Simulation summary

1. Ag2SnSbSe4 in P2/m, -3.6% (001) biaxial strain, out-of-plane dimension fixed: v2-sregTM density of states within about 0.2 eV of the Fermi energy 0.193 states/eV per atom
2. K2TaAlO6 in Fm-3m: HISS V/N 12 A^3/atom
3. tetragonal calcium titanium trioxide perovskite, under uniaxial strain of -0.75% in the [110] direction: SOGGA11 (remark: doubtful) average electron effective mass 0.85 m_0
4. CuHg2GaSe4 in Cm: PET-OMAD-S (machine-learned potential) formation energy from the elements -0.3 eV per atom
5. CoCu4In in F-43m, (001) plane strained biaxially by +0.8%: SevenNet-0 (machine-learned potential) strain energy Es 0.560 meV atom⁻¹, mean biaxial stress (tension positive) 0.826 GPa
6. BeZn4Te5 in I-4: PET-MAD-S 1.6 (machine-learned potential) V/N 27 A^3/atom
7. Fe3PtNi2 in Cmmm, [001], [100] shear strain component = +1.2%: PBEsol average distance from each atom to its closest neighbor 2.491 Å, distance from iron to the closest atom in its first coordination shell 2.456 Å, longest Fe bond length in the first coordination shell 2.587 Å
8. AgNCO in P-1: r2SCAN+D3(BJ) computed band gap 2.2 eV